Computed values

Task: estimate the DFT (PBEsol) result for Ti4WRu (P4/mmm).
Answer: density of electronic states g(E) within roughly 0.2 eV on either side of the Fermi level 1.455 states/eV per atom, ħω_p (directional average) 4.712 eV, basal-plane Drude plasma energy ħω_p 5.246 eV, ħω_p,c 3.400 eV, directionally averaged resistivity–mean free path product 7.114 10⁻¹⁶ Ω m² and resistivity–mean free path product in the basal plane 5.800 10⁻¹⁶ Ω m²

Q: What does SCAN give for Ti3W3Ge2Si (P-62m)?
A: The density of electronic states g(E) within roughly 0.2 eV on either side of the Fermi level is 0.739 states/eV per atom.

Task: estimate the TASK result for P2Sb2S3 (R-3m).
Answer: density of electronic states g(E) within roughly 0.2 eV on either side of the Fermi level 0.220 states/eV per atom

Task: estimate the optB86b-vdW result for LuO (P6_3/mmc) (on the lattice of ScO).
Answer: density of electronic states g(E) within roughly 0.2 eV on either side of the Fermi level 0.263 states/eV per atom

Q: What does r2SCAN meta-GGA give for Sr2PtCu (R3m)?
A: The density of electronic states g(E) within roughly 0.2 eV on either side of the Fermi level is 0.691 states/eV per atom, the avg. Fermi velocity vF is 4.445 10⁵ m/s, the GH is 11.16 GPa, the E_VRH is 29.47 GPa, the C11 is 71.83 GPa and the C12 is 33.39 GPa.

Task: estimate the DFT (PBEsol) result for Ti6Ga2N (I4/mmm).
Answer: density of electronic states g(E) within roughly 0.2 eV on either side of the Fermi level 1.258 states/eV per atom, GH 47.24 GPa, E_VRH 128.2 GPa, C11 241.0 GPa, C12 73.55 GPa and C13 138.3 GPa

Task: estimate the HISS result for AgCu5 (P4/mmm) (at 20 GPa).
Answer: density of electronic states g(E) within roughly 0.2 eV on either side of the Fermi level 0.200 states/eV per atom

Task: estimate the PBEsol+SOC result for YAl2Ge2 (P-3m1).
Answer: density of electronic states g(E) within roughly 0.2 eV on either side of the Fermi level 0.321 states/eV per atom

Q: What does HSE12s give for HfAu5Al (P4/mmm) (on the lattice of HfPt5Al)?
A: The density of electronic states g(E) within roughly 0.2 eV on either side of the Fermi level is 0.467 states/eV per atom.

Task: estimate the MN15-L result for Ca2O2Cl3 (C2/m) (-3% uniaxial strain along [100]).
Answer: density of electronic states g(E) within roughly 0.2 eV on either side of the Fermi level 0.584 states/eV per atom

Task: estimate the AM05 result for Ag4CuNCl2 (Immm).
Answer: density of electronic states g(E) within roughly 0.2 eV on either side of the Fermi level 0.129 states/eV per atom

Q: What does LAK give for Mg3Rh3Ge (R-3m)?
A: The density of electronic states g(E) within roughly 0.2 eV on either side of the Fermi level is 0.168 states/eV per atom.